DFT results

Li<sub>2</sub>RhAl (space group F-43m) | r2SCAN | energy of formation -0.48 eV per atom
Y<sub>4</sub>RuAg (space group F-43m) | r2SCAN | energy of formation -0.27 eV per atom
Rb<sub>2</sub>Y<sub>2</sub>NpSe<sub>6</sub> (space group C2/m) | r2SCAN+rVV10 | electron density of states mass 6.8 m_e | effective density of conduction states at 300 K 4.5e+20 per cm³ | distance to the next conduction band of its spin 0.00 eV | hole mass 5.4 m_e | hole density of states mass 7.6 m_e | effective density of valence states at 300 K 5.2e+20 per cm³
TaCo<sub>6</sub>Zn<sub>5</sub> (space group Cmmm) | r2SCAN | energy of formation -0.01 eV per atom
RhRu2O6 (space group P321) | HSE06 | theoretical least direct gap 0.68 eV
PbGeS3 (space group P21/c) | r2SCAN+rVV10 | field gradient Vzz (Pb) -15.7 ×10²¹ V/m² | field gradient's asymmetry (Pb) 0.54 | field gradient Vzz (Ge) 4.62 ×10²¹ V/m² | field gradient's asymmetry (Ge) 0.89 | quadrupole coupling size (Ge) 21.9 MHz | highest NQR line (Ge) 3.41 MHz
SrRuPdAs2 (space group I-4m2) | r2SCAN | electrons per atom (filled shells, Ru 4d) 7.4 | band centre from the Fermi level (filled shells, Ru 4d) -2.79 eV | electrons per atom (filled shells, Pd 4d) 9.1 | band centre from the Fermi level (filled shells, Pd 4d) -4.29 eV | electrons per atom (filled shells, As 4s) 1.7 | band centre from the Fermi level (filled shells, As 4s) -11.95 eV
Cr<sub>3</sub>Mn (space group P4/mmm) | r2SCAN | elastic constant (C11) 203 GPa | elastic constant (C12) -1.1 GPa | elastic constant (C13) 1.4 GPa | elastic constant (C33) 147 GPa | elastic constant (C44) 99.7 GPa | elastic constant (C66) 100 GPa